formula  symmetry  theory  result
MgCd2SSe2  P3m1  DFT-r2SCAN  lattice parameter a 3.915 angstrom; c 9.612 angstrom; crystal density 5.716 g/cm^3; mean nearest-neighbour distance 2.744 angstrom
AsP  P-3m1, no. 164  r2SCAN+D3(BJ)  lattice parameter a 3.436 angstrom; c 8.961 angstrom; crystal density 3.839 g/cm^3; mean nearest-neighbour distance 2.369 angstrom; mean nearest-neighbour (NN) distance of arsenic for a coordination number of 3 2.369 angstrom
CaLaGaSi  Amm2, no. 38  DFT-r2SCAN  lattice parameter a 4.094 angstrom; b-axis length 4.557 angstrom; c 11.15 angstrom; crystal density 4.418 g/cm^3; mean nearest-neighbour distance 2.860 angstrom
In2CO  I-42d, no. 122  DFT-r2SCAN  lattice parameter a 5.008 angstrom; c 10.45 angstrom; crystal density 6.528 g/cm^3; mean nearest-neighbour distance 2.181 angstrom